First-principles data

At the PBE level, the (11-20) surface of hcp Ni in P63/mmc (3.7 Å film) (remark: doubtful) shows an average DOS within approximately ±0.2 eV of the Fermi level of 1.566 states/eV per atom.
At the PBE level, a N<sub>O</sub> center (next to 3 Al and 1 Ga) in β-GaAlO<sub>3</sub> in C2/m (16.7% N substitution) shows a lattice constant a of 12.49 Å, a b of 2.989 Å, a cell length c of 5.808 Å, an avg. dopant–NN distance (4 neighbors) of 2.011 Å and a change in average atomic volume of 2.544 %.
At the PBEsol level, the (100) facet of BaSeS<sub>3</sub> in P2<sub>1</sub>/m (thickness t = 10.9 Å) shows a CBM depth below vacuum of 3.70 eV.
At the PBEsol level, a neutral v<sub>Mg</sub> center in ordered MgS<sub>0.5</sub>Se<sub>0.5</sub> in P-4m2 (supercell of 32 atoms) shows a net μ<sub>spin</sub> per cell of 2 μ_B and a largest local magnetic moment (spin contribution) of 0.280 μ_B.